First-principles data

Q: What does LAK on r2SCAN geometries give for an O atom (bonded to 3 In and 1 Zn at 2.03 to 2.34 Å) in a-In–Ga–Zn–O with cation ratio In:Ga:Zn = 2:3:1 (quenched, defect-free, sample ID 7) (remark: such values missed their lab check; a learned potential made the glass)?
A: The ¹⁷O quadrupolar coupling constant C_Q is 2.91 MHz.

Task: estimate the HSE06 on r2SCAN geometries result for an O atom (bonded to 2 In and 1 Zn; 3.32 Å from the defect) at an O vacancy holding one H (charge +1; as H on metal; the missing O was bonded to 2 In and 2 Zn; nearest metals Zn at 2.0 Å, In at 2.1 Å, In at 2.4 Å, Zn at 2.5 Å and Zn at 3.5 Å) in a-In–Ga–Zn–O with cation ratio In:Ga:Zn = 2:1:3 (remark: such values missed their lab check; a learned potential made the glass).
Answer: ¹⁷O quadrupolar coupling constant C_Q 5.40 MHz

Task: estimate the r2SCAN meta-GGA result for an O atom (bonded to 2 In and 2 Ga; 2.41 Å from the defect) at an O vacancy (charge +2; the missing O was bonded to 1 In and 2 Ga; nearest metals Ga at 1.8 Å, In at 2.1 Å, Ga at 2.6 Å, Ga at 3.2 Å and In at 3.3 Å) in amorphous In-Ga oxide (In:Ga = 1:2) (remark: such values missed their lab check; a learned potential made the glass; includes a lasting rearrangement of the glass).
Answer: ¹⁷O quadrupolar coupling constant C_Q 2.40 MHz and quadrupolar asymmetry parameter ηQ 0.73

Q: What does LAK on r2SCAN geometries give for an O atom (bonded to 2 Ga and 1 Zn; 3.36 Å from the defect) at an O vacancy (charge 0; the missing O was bonded to 1 Ga and 3 Zn; nearest metals Zn at 1.6 Å, Ga at 1.6 Å, Zn at 2.4 Å, Zn at 2.4 Å and Ga at 3.2 Å) in amorphous ternary oxide containing gallium and zinc in a mole ratio of 1 to 5 (remark: such values missed their lab check; a learned potential made the glass)?
A: The ¹⁷O quadrupolar coupling constant C_Q is 4.32 MHz.

Task: estimate the LAK on r2SCAN geometries result for an O atom (neighbours In at 2.09 Å (which has 5 O), In at 2.15 Å (6 O), In at 2.15 Å (6 O); 3.99 Å from the defect) at interstitial H (charge -1; as H on metal; nearest metals Ga at 1.6 Å, Ga at 2.9 Å, In at 2.9 Å, In at 3.0 Å and Ga at 3.2 Å) in amorphous ternary oxide containing indium and gallium in a mole ratio of 3 to 1 (remark: such values missed their lab check; a learned potential made the glass; usually not the lowest form at this charge).
Answer: ¹⁷O quadrupolar coupling constant C_Q 0.92 MHz and quadrupolar asymmetry parameter ηQ 0.67

Task: estimate the r2SCAN with semicore states result for an O atom (bonded to 3 In and 1 Zn at 2.05 to 2.18 Å) in amorphous ternary oxide containing indium and zinc in a mole ratio of 2 to 1 (quenched, defect-free, sample ID 8) (remark: such values missed their lab check; a learned potential made the glass).
Answer: ¹⁷O quadrupolar coupling constant C_Q -1.13 MHz

Q: What does HSE06 on r2SCAN geometries give for an O atom (bonded to 2 In and 1 Ga; to 1 In and 2 Ga without the defect; 2.62 Å from the defect) at interstitial H (charge +1; as a hydroxyl; nearest metals In at 2.5 Å, In at 2.6 Å, In at 2.7 Å, Ga at 2.8 Å and Ga at 2.8 Å) in amorphous ternary oxide containing indium and gallium in a mole ratio of 1 to 1 (remark: such values missed their lab check; a learned potential made the glass; includes a lasting rearrangement of the glass)?
A: The ¹⁷O quadrupolar coupling constant C_Q is 5.47 MHz.

Task: estimate the r2SCAN with semicore states result for an O atom (bonded to 2 In and 2 Zn at 1.98 to 2.36 Å) in amorphous In-Zn oxide (In:Zn = 1:2) (defect-free, quenched sample 7) (remark: such values missed their lab check; a learned potential made the glass).
Answer: ¹⁷O quadrupolar coupling constant C_Q 2.84 MHz

Q: What does r2SCAN meta-GGA give for an O atom (bonded to 1 In and 3 Zn; 3.09 Å from the defect) at an O vacancy (charge +2; the missing O was bonded to 2 In, 1 Ga and 1 Zn; nearest metals In at 2.1 Å, Ga at 2.4 Å, In at 2.7 Å, Zn at 2.7 Å and In at 3.5 Å) in amorphous In-Ga-Zn oxide (In:Ga:Zn = 2:1:1) (remark: such values missed their lab check; a learned potential made the glass; the sign means little, as η is near 1)?
A: The ¹⁷O quadrupolar coupling constant C_Q is 3.89 MHz and the quadrupolar asymmetry parameter ηQ is 0.96.

Task: estimate the HSE06 on r2SCAN geometries result for an O atom (bonded to 2 In and 1 Ga; 3.24 Å from the defect) at interstitial H (charge -1; as H on metal; nearest metals Ga at 1.7 Å, Ga at 1.8 Å, Ga at 2.6 Å, Zn at 2.7 Å and In at 3.1 Å) in a-In–Ga–Zn–O with cation ratio In:Ga:Zn = 1:4:1 (remark: such values missed their lab check; a learned potential made the glass; usually not the lowest form at this charge; the sign means little, as η is near 1).
Answer: ¹⁷O quadrupolar coupling constant C_Q 5.79 MHz

Task: estimate the r2SCAN meta-GGA result for an O atom (bonded to 2 In and 2 Ga; to 2 In and 1 Ga without the defect; 2.93 Å from the defect) at an O vacancy holding two H (charge 0; as two H on metals; the missing O was bonded to 1 In, 1 Ga and 1 Zn; nearest metals Ga at 1.7 Å, Zn at 2.0 Å, In at 2.6 Å, Zn at 3.0 Å and In at 3.6 Å) in amorphous InGaZnO4 of low density (5.24 g/cm³) (remark: such values missed their lab check; a learned potential made the glass; includes a lasting rearrangement of the glass; the sign means little, as η is near 1).
Answer: ¹⁷O quadrupolar coupling constant C_Q 2.45 MHz and quadrupolar asymmetry parameter ηQ 0.90

Task: estimate the LAK on r2SCAN geometries result for an O atom (bonded to 3 In and 1 Ga at 2.10 to 2.37 Å) in amorphous In-Ga-Zn oxide (In:Ga:Zn = 2:1:2) (defect-free, quenched sample 7) (remark: such values missed their lab check; a learned potential made the glass).
Answer: ¹⁷O quadrupolar coupling constant C_Q -1.73 MHz

Q: What does LAK on r2SCAN geometries give for an O atom (bonded to 2 In, 1 Ga and 1 Zn; 3.65 Å from the defect) at an O vacancy (charge +2; the missing O was bonded to 2 In, 1 Ga and 1 Zn; nearest metals Ga at 2.0 Å, In at 2.1 Å, Zn at 2.2 Å, In at 2.2 Å and In at 3.4 Å) in a-In–Ga–Zn–O with cation ratio In:Ga:Zn = 3:2:1 (remark: such values missed their lab check; a learned potential made the glass)?
A: The ¹⁷O quadrupolar coupling constant C_Q is -2.92 MHz.

Task: estimate the HSE06 on r2SCAN geometries result for an O atom (bonded to 3 Ga; 3.00 Å from the defect) at an O vacancy (charge 0; the missing O was bonded to 2 Ga and 1 Zn; nearest metals Ga at 1.5 Å, Ga at 1.6 Å, Zn at 2.3 Å, Zn at 3.3 Å and Ga at 3.6 Å) in amorphous Ga-Zn oxide (Ga:Zn = 1:1) (remark: such values missed their lab check; a learned potential made the glass).
Answer: ¹⁷O quadrupolar coupling constant C_Q 6.09 MHz

Q: What does r2SCAN meta-GGA give for an O atom (bonded to 4 In; 3.77 Å from the defect) at an O vacancy holding one H (charge -1; as H on metal; the missing O was bonded to 3 In and 1 Ga; nearest metals Ga at 1.6 Å, In at 1.8 Å, In at 2.3 Å, In at 2.7 Å and In at 3.4 Å) in a-In–Ga–Zn–O with cation ratio In:Ga:Zn = 3:1:1 (remark: such values missed their lab check; a learned potential made the glass; metals trap two of the electrons, and in HSE06 such forms are almost never as stable as charge +1)?
A: The ¹⁷O quadrupolar coupling constant C_Q is 5.30 MHz and the quadrupolar asymmetry parameter ηQ is 0.28.

Task: estimate the LAK on r2SCAN geometries result for an O atom (bonded to 1 In, 1 Ga and 1 Zn; to 1 In, 1 Ga and 2 Zn without the defect; 3.14 Å from the defect) at interstitial H (charge +1; as a hydroxyl; nearest metals Zn at 2.4 Å, Zn at 2.5 Å, Zn at 2.7 Å, Zn at 2.8 Å and Ga at 3.1 Å) in a-In–Ga–Zn–O with cation ratio In:Ga:Zn = 3:1:2 (remark: such values missed their lab check; a learned potential made the glass).
Answer: ¹⁷O quadrupolar coupling constant C_Q 4.79 MHz

Q: What does r2SCAN meta-GGA give for an O atom (bonded to 3 Ga and 1 Zn; to 2 Ga and 1 Zn without the defect; 2.65 Å from the defect) at an O vacancy (charge 0; the missing O was bonded to 3 Ga; nearest metals Ga at 1.3 Å, Ga at 1.4 Å, Ga at 3.0 Å, Ga at 3.2 Å and Ga at 3.5 Å) in amorphous ternary oxide containing gallium and zinc in a mole ratio of 5 to 1 (remark: such values missed their lab check; a learned potential made the glass; includes a lasting rearrangement of the glass)?
A: The ¹⁷O quadrupolar coupling constant C_Q is 2.00 MHz and the quadrupolar asymmetry parameter ηQ is 0.55.

Task: estimate the r2SCAN meta-GGA result for an O atom (bonded to 3 In; to 4 In without the defect; 2.95 Å from the defect) at interstitial H (charge -1; as a hydroxyl; nearest metals In at 2.6 Å, In at 2.7 Å, In at 2.7 Å, In at 2.8 Å and In at 2.9 Å) in glassy In2O3 (remark: such values missed their lab check; a learned potential made the glass; it may ionize in a larger cell; metals trap two of the electrons, and in HSE06 such forms are almost never as stable as charge +1; includes a lasting rearrangement of the glass).
Answer: ¹⁷O quadrupolar coupling constant C_Q 5.10 MHz and quadrupolar asymmetry parameter ηQ 0.24

Task: estimate the LAK on r2SCAN geometries result for an O atom (bonded to 2 In and 2 Zn; 3.31 Å from the defect) at interstitial H (charge -1; as H on metal; nearest metals Zn at 1.6 Å, In at 1.9 Å, Zn at 2.7 Å, Zn at 3.0 Å and Zn at 3.1 Å) in amorphous ternary oxide containing indium and zinc in a mole ratio of 1 to 3 (remark: such values missed their lab check; a learned potential made the glass; usually not the lowest form at this charge).
Answer: ¹⁷O quadrupolar coupling constant C_Q 1.81 MHz

Task: estimate the LAK on r2SCAN geometries result for an O atom (bonded to 2 In and 2 Zn at 1.92 to 2.27 Å) (the lower in coupling of 2 such) in amorphous In-Zn oxide (In:Zn = 1:1) (defect-free, quenched sample 7) (remark: such values missed their lab check; a learned potential made the glass).
Answer: ¹⁷O quadrupolar coupling constant C_Q 1.76 MHz

Q: What does HSE06 on r2SCAN geometries give for an O atom (bonded to 4 Zn; 2.97 Å from the defect) at an O vacancy holding two H (charge +2; as one H on metal and a hydroxyl; the missing O was bonded to 1 In, 1 Ga and 2 Zn; nearest metals Zn at 2.0 Å, Zn at 2.0 Å, In at 2.2 Å, Ga at 2.4 Å and Zn at 3.4 Å) in a-In–Ga–Zn–O with cation ratio In:Ga:Zn = 1:1:2 (remark: such values missed their lab check; a learned potential made the glass)?
A: The ¹⁷O quadrupolar coupling constant C_Q is -0.87 MHz.

Q: What does r2SCAN with semicore states give for an O atom (bonded to 3 In at 2.10 to 2.19 Å) in amorphous ternary oxide containing indium and gallium in a mole ratio of 2 to 1 (quenched, defect-free, sample ID 4) (remark: such values missed their lab check; a learned potential made the glass)?
A: The ¹⁷O quadrupolar coupling constant C_Q is 4.62 MHz.

Q: What does r2SCAN with semicore states give for an O atom (bonded to 2 Ga and 1 Zn at 1.82 to 2.03 Å) (the lower in coupling of 2 such) in amorphous ternary oxide containing gallium and zinc in a mole ratio of 2 to 1 (quenched, defect-free, sample ID 3) (remark: such values missed their lab check; a learned potential made the glass; the sign means little, as η is near 1)?
A: The ¹⁷O quadrupolar coupling constant C_Q is -5.16 MHz.

Q: What does LAK on r2SCAN geometries give for an O atom (bonded to 2 Ga and 1 Zn at 1.83 to 2.00 Å) (the lower in coupling of 2 such) in amorphous ternary oxide containing gallium and zinc in a mole ratio of 1 to 2 (quenched, defect-free, sample ID 4) (remark: such values missed their lab check; a learned potential made the glass)?
A: The ¹⁷O quadrupolar coupling constant C_Q is 3.94 MHz.